First-principles data

An ultrathin sheet of YNbSe4 (P2/m, monoclinic) (2 ML) was studied in PBE+D3(BJ), where its average nearest-neighbor distance ⟨dNN⟩ equals 2.628 angstrom, its thickness between the outermost atoms equals 9.180 angstrom and its average spacing between neighboring layers equals 5.940 angstrom.
Within MACE-MPA-0 (machine-learned potential), GaAl2InO6 (Cm, monoclinic) is found to have a polycrystalline shear modulus in the Voigt-Reuss-Hill approximation of 53.99 GPa, an E_VRH of 144.4 GPa, a maximum zone-centre phonon frequency ω_max of the modelled cell of 777.4 cm^-1, a mixing enthalpy with respect to Cm GaAl3O6 and Cm GaIn3O6 of 83.77 meV atom⁻¹, a ν (Hill average) of 0.337 and a polycrystalline P-wave velocity of 6.588 km s⁻¹.
MoReSe4 (Cm, monoclinic) was studied in PBE+D3(BJ), where its a-axis lattice constant equals 12.92 angstrom, its b equals 3.233 angstrom, its unit-cell edge length c equals 5.688 angstrom, its ρ equals 8.455 g/cc, its average nearest-neighbor distance ⟨dNN⟩ equals 2.513 angstrom and its β (conventional cell) equals 98.80 °.
Neutral antisite Te on the Pb sublattice (next to 3 Se and 3 Te) in ordered PbSe0.5Te0.5 (R-3m, rhombohedral) (periodic cell with 32 atoms) was studied in PBE, where its avg. 1NN radial relaxation around the defect (+ outward, − inward) equals -0.032 angstrom and its greatest distance moved by any host atom equals 0.312 angstrom.
hexagonal tungstia (P6/mmm, hexagonal) was studied in r²SCAN, where its bulk modulus equals 194 GPa. Measurements on WO3 (P21/c) find a bulk modulus of 27 GPa.
Ga5AlP3As3 (P1) was studied in PBEsol, where its a-axis lattice constant equals 3.923 angstrom, its b equals 7.852 angstrom and its unit-cell edge length c equals 8.781 angstrom.
Within SevenNet-l3i5 (machine-learned potential), the (10-11) surface of PtNi2 (P-3m1) (6.4 Å film) is found to have a surface energy γ of 2.08 J m-2.
ZnGeFe4O8 (F-43m) was studied in rSCAN (remark: doubtful: it includes the strain energy of another functional's geometry), where its mixing enthalpy with respect to Fd-3m GeFe2O4 and Fd-3m ZnFe2O4 equals -16.05 meV atom⁻¹.
Within PBE, the (11-20) surface plane of CoVP2 (P6_3/mmc, hexagonal) (6.6 Å thick) is found to have a surface energy γ of 1.91 J m-2.
La3ZnO4 (P-43m) was studied in r²SCAN, where its ρ equals 5.037 g/cc, its average nearest-neighbor distance ⟨dNN⟩ equals 2.404 angstrom, its a-axis lattice constant equals 5.646 angstrom, its mean nearest-neighbour (NN) distance of zinc for a coordination number of 4 equals 2.893 angstrom and its mean nearest-neighbour (NN) distance of lanthanum for a coordination number of 4 equals 2.334 angstrom.
Within LDA, the (110) surface plane of ordered Sn0.5Ge0.5Se (Cmc2_1, orthorhombic) (12.5 Å thick) is found to have a surface energy γ of 0.43 J m-2.
RuNi2Si6 (I4/mmm, tetragonal) was studied in PET-OMat-S (machine-learned potential), where its lowest zone-centre optic mode frequency (negative when imaginary) equals 96.38 cm^-1.
Within SevenNet-0 (machine-learned potential), the (10-10) surface plane of wurtzite gallium mononitride (11.2 Å thick) is found to have a surface energy γ of 1.49 J m-2.
The (101) surface plane of copper monoxide (P4_2/mmc, tetragonal) (5.1 Å thick) was studied in LDA, where its surface energy γ equals 0.86 J m-2.
A substitutional Au atom in metallic silver (Fm-3m, cubic) (1 in every 27 substituted) was studied in PET-MAD-S 1.6 (machine-learned potential), where its substitution energy equals -0.22 eV.
The (100) surface plane of ordered ZnS0.8Se0.2 (Imm2, orthorhombic) (3.8 Å thick) was studied in PBE0@PBE, where its electron affinity equals 2.62 eV.